Computed values

zinc-blende AlP (space group F-43m, No. 216) | AFQMC | volume 20 Å³ per atom
K<sub>5</sub>LiSb<sub>2</sub> (space group R-3m, No. 166) | PET-OMAD-S+D3(BJ) (machine-learned potential) | volume 34 Å³ per atom
Pd<sub>5</sub>Au<sub>2</sub>Zn<sub>2</sub> (space group C2/m, No. 12) | GGA-PBEsol | volume 15 Å³ per atom
PdTl2F6 (space group Fm-3m) | HSE | volume 19 Å³ per atom
BiGa<sub>2</sub>AlN<sub>4</sub> (space group Ama2, No. 40) | r²SCAN | volume 13 Å³ per atom
Tl3Al2GaSe4Te2 (space group Cm) | r²SCAN+D3(BJ) | volume 30 Å³ per atom
TaCo (space group Cmcm) | GGA-PBEsol | volume 14 Å³ per atom
Ti<sub>3</sub>Ir<sub>2</sub>PdZnIn<sub>2</sub> (space group Amm2, No. 38) | PET-MAD-S 1.6 (machine-learned potential) | volume 16 Å³ per atom
Bi<sub>2</sub>OSF<sub>2</sub> (space group Pmc2<sub>1</sub>, No. 26) | SevenNet-0+D3(BJ) (machine-learned potential) | volume 17 Å³ per atom
Sr<sub>4</sub>SnS<sub>5</sub> (space group I4/m, No. 87) | PET-OMat-S (machine-learned potential) | volume 27 Å³ per atom
Co<sub>7</sub>Cu (space group Imm2, No. 44) | EAM (force field) | volume 11 Å³ per atom
Ba<sub>2</sub>SrCaBi<sub>2</sub> (space group P-4m2, No. 115) | PET-OMat-S (machine-learned potential) | volume 42 Å³ per atom